{"formula": "tetragonal LaIn(AsO4)2", "sg": "No. 82", "xc": "DFT (r2SCAN)", "electrons per atom (filled shells, La 5d)": 1.1, "band centre from the valence band top (filled shells, La 5d) [eV]": -3.00, "electrons per atom (filled shells, La 4f)": 0.2, "band centre from the valence band top (filled shells, La 4f) [eV]": -1.96, "electrons per atom (filled shells, In 5s)": 0.6, "band centre from the valence band top (filled shells, In 5s) [eV]": -5.24}